DFT results

N on O's site with added F near the interface of amorphous SiO2 on amorphous InGaZnO4 (model 2), within non-crystalline InGaZnO4, 1.5 Å from interface no. 1 | HSE06 (remark: one site in one model; shallow levels aren't counted; the defect moves or rebonds away from this site; includes a wider rearrangement of the stack; a more oxidized form may be more stable; its depth differs with its charge) | stable charge with the Fermi level at the CBM of amorphous InGaZnO4: -1 e